{"formula": "BaSrBiNbO6", "sg": "I-4", "xc": "TPSS", "remark": "doubtful: it includes the strain energy of another functional's geometry", "energy of mixing from Ba2BiNbO6 and Sr2BiNbO6 in the I4/m structure [meV/atom]": 0.754}